DFT results

Within r2SCAN+rVV10, Rb7LiO4 (P-43m) (remark: doubtful: it includes the strain energy of another functional's geometry) is found to have an energy of mixing ΔE$_{mix}$ (reference states: Li$_{2}$O and Rb$_{2}$O, both in space group Fm$\bar{3}$m) of 156.1 meV per atom.
Within HSE06 hybrid DFT, ordered Rb0.25Li1.75O (No. 215) (remark: doubtful: the cell and its end members may not have kept one structure) is found to have an energy of mixing ΔE$_{mix}$ (reference states: Li$_{2}$O and Rb$_{2}$O, both in space group Fm$\bar{3}$m) of 320.5 meV per atom.